Simulation summary

Si dangling-bond site backed by three N and substituted with Sb, near the interface of Si₃N₄ on the polar orientations of Al₀.₂₅Ga₀.₇₅N, 5.1 Å into amorphous Si₃N₄ from interface 2 (N face, (0001̄), of Al₀.₂₅Ga₀.₇₅N)
functional: HISS
remark: one site in one model; shallow levels aren't counted; its depth differs with its charge
stable defect charge at EF − EV = 0, with EV that of Al₀.₂₅Ga₀.₇₅N: 2 e
stable charge state for the Fermi level at the Al₀.₂₅Ga₀.₇₅N conduction band minimum: -2 e

H_i near the Al₂O₃/Al₀.₂₅Ga₀.₇₅N(0001) interface, z = 0.9 Å into the Al₀.₂₅Ga₀.₇₅N from interface 2, Al₀.₂₅Ga₀.₇₅N N face (0001̄) against Al₂O₃, coordination 1 N (q = +1) and 2 Al (q = -1)
functional: HISS
remark: one site in one model; shallow levels aren't counted; its depth differs with its charge
stable defect charge at EF − EV = 0, with EV that of Al₀.₂₅Ga₀.₇₅N: 1 e
stable charge state for the Fermi level at the Al₀.₂₅Ga₀.₇₅N conduction band minimum: -1 e